crystal  case  method  remark  result
a-In–Ga–Zn–O with cation ratio In:Ga:Zn = 1:1:2  H atom (of a hydroxyl; nearest O at 0.969 and 2.38 Å; its O has Zn at 1.99 Å (which has 4 O), Zn at 2.19 Å (5 O), In at 2.28 Å (6 O)) at interstitial H (charge -1; as a hydroxyl; nearest metals Zn at 2.4 Å, Zn at 2.5 Å, In at 2.7 Å, Zn at 2.8 Å and Zn at 3.3 Å)  DFT-r2SCAN  such values missed their lab check, which had only other elements; a learned potential made the glass; metals trap two of the electrons, and in HSE06 such forms are almost never as stable as charge +1; includes a lasting rearrangement of the glass  quadrupole coupling C_Q of ²H 0.292 MHz; field-gradient asymmetry η 0.05
decomposition of chemisorbed or physisorbed SiHCl₃ to surface-bound SiHCl₂ and Cl on Co/Si-terminated CoSi₂(110)  -  optB88-vdW//rev-vdW-DF2  not checked against measurements  reaction energy (each species adsorbed separately) -0.76 eV
P21/c monoclinic ZrO₂ with 3.12% La and 3.12% Y cation-site substitution and 1.56% compensating O-site vacancies  stress-free, one quasi-random Zr30LaYO63 cell  HSE06 on r2SCAN+rVV10 geometries  not checked against measurements  energy relative to the polar Pca21 phase -44.6 meV per formula unit
amorphous Al₂O₃ with 7.2 OH per 100 Å² of surface  reaction O-[C4H12NSi]* + Ru(EtCp)2 → O-Ru(EtCp)* + [C4H12NSi]EtCp (Ru(EtCp)2 = bis(ethylcyclopentadienyl)ruthenium) at a full inhibitor layer of bis(dimethylamino)dimethylsilane (bound by SiMe2(NMe2)2 + H* → SiC4H12N* + C2H7N; 1.8 per nm²), less one molecule per cell,, 1.11 nm² cell, gas at 10 Pa  transition-state theory on HSE06-D3(BJ)//r2SCAN+rVV10  not checked against measurements; a higher saddle may lie on the way; from a constrained structure, not a true saddle; one patch of a glass that a learned potential made; the slab has a lower form; with estimated vibrations  log10 of the rate constant of the reaction from the adsorbed state in s⁻¹ (250 °C) -31.1
InGaZnO₄ (amorphous, low density, 5.24 g/cm³)  O atom (bonded to 2 In and 1 Ga at 1.89 to 2.18 Å), defect-free, quenched sample 3  LAK on r2SCAN geometries  such values missed their lab check; a learned potential made the glass  quadrupole coupling C_Q of ¹⁷O 4.44 MHz
reaction CHOH(a) → HCO(a) + H(a) on RhSi(011) in the MnP structure with Si termination (axes b < a < c)  -  rev-vdW-DF2  not checked against measurements  reaction energy (each species adsorbed separately) -0.41 eV
bare W(110) surface  surface W atom (bonded to H and 10 W, and to C and Pt of the adsorbate; 0.1 Å above the adsorbate-free surface's top heavy atom) beside reacted Pt(MeCp)Me3 (split into C8H13Pt (on W) and CH3 (on W)), coverage 0.88 per nm²  r2SCAN+rVV10  other products may be lower  bond length W-H 2.03 Å; shortest bond length W-W 2.69 Å; longest bond length W-W 3.35 Å; bond length W-C (to the adsorbate) 2.51 Å; bond length W-Pt (to the adsorbate) 2.66 Å
the reaction MoO2Br2(g) + CH3OH(g) → Mo(s) + HCHO(g) + O2(g) + 2 HBr(g)  -  rev-vdW-DF2  this method missed its lab check, putting depositions too far uphill  electronic reaction energy 6.65 eV; reaction free energy with each gas at 1 bar (200 °C) 5.10 eV; reaction free energy with each gas at 1 bar (300 °C) 4.84 eV; reaction free energy with each gas at 1 bar (400 °C) 4.59 eV
bimolecular gas-phase exchange WOCl₄ + Zn(C₂H₅)₂ → WO(C₂H₅)Cl₃ + Zn(C₂H₅)Cl  -  r2SCAN-D4//ωB97X-D3(BJ) (ωB97X-V for some structures)  not checked against measurements  activation enthalpy at 298 K (from separated reactants, singlet path) -25.7 kJ/mol
the gas-phase dissociation ClCN → CN + Cl  parent molecule: cyanogen chloride  r2SCAN-D4//ωB97X-D3(BJ)  not checked against measurements  bond dissociation energy at 0 K 4.44 eV
e + C₂H₅Cl → H + CH₃CHCl+ + 2e (dissociative ionization, gas phase)  parent molecule: chloroethane  PBE0-D3(BJ)//ωB97X-D3(BJ)  -  thermochemical threshold energy at 0 K 11.81 eV
amorphous In-Ga-Zn oxide (In:Ga:Zn = 5:1:3)  O atom (neighbours In at 2.11 Å (which has 6 O), In at 2.21 Å (6 O), In at 2.37 Å (6 O), In at 2.38 Å (5 O)), defect-free, quenched sample 2, 1 eV broadening, energy scale calibrated to ZnO's measured peak  LAK with a full core hole on r2SCAN geometries  such values missed their lab check; a learned potential made the glass  onset of the O K-edge absorption (where the cross-section reaches 0.25 Mb) 531.23 eV; centroid of the O K-edge absorption (over 528 to 548 eV) 537.60 eV; peak energy of the O K-edge absorption (1st of 2 peaks) 532.8 eV; peak energy of the O K-edge absorption (2nd of 2 peaks) 537.6 eV
substitutional Ag at a top-layer Si site of the Si-terminated IrSi(011) surface  axes b < a < c  r2SCAN+rVV10 on rescaled rev-vdW-DF2 geometries  the same calculation in rev-vdW-DF2 missed its lab check on pure metals; reference state: a whole plane shifted sideways, so it may depend on the slab's size  segregation energy (from the like site 4.5 Å deep, negative if this site is favored) -1.80 eV
clean NiSi(010) surface (indexed in Pnma with b as the shortest axis)  surface Ni atom (bonded to H and 4 Si, and to Si of the adsorbate; 0.1 Å above the adsorbate-free surface's top heavy atom) beside reacted SiH2 (split into SiH (on Ni and Si) and H (on Ni)), coverage 0.89 per nm²  PBEsol ΔSCF on r2SCAN+rVV10 geometries  its lab check passed, but had no case like this; the thin slab distorts; the surface is metastable, as it has a lower form; its calibration, in a metal, may not carry over; other products may be lower  core-level Ni 2p3/2 binding energy (from the Fermi level, calibrated to one measured line) 853.44 eV
gas-phase dissociation GaEtCl⁻ → GaCl + C2H5⁻  -  ωB97M-V//ωB97X-D3(BJ)  not checked against measurements  dissociation energy at 0 K 2.76 eV
non-crystalline In-Ga oxide of metal composition In:Ga = 2:1  O atom (bonded to 3 In and 1 Ga; 3.04 Å from the defect) at an O vacancy (charge +2; the missing O was bonded to 1 In and 2 Ga; nearest metals Ga at 2.1 Å, In at 2.4 Å, Ga at 2.6 Å, In at 3.3 Å and In at 3.3 Å)  DFT-r2SCAN  not checked against measurements; a learned potential made the glass; without the cell's charged background, about 0.2 eV higher per unit of positive charge; with the core hole its sign may differ  initial-state O 1s binding-energy shift (relative to its element's mean in the defect-free film) 0.41 eV; initial-state O 1s binding-energy shift (relative to the same atom without the defect) 0.11 eV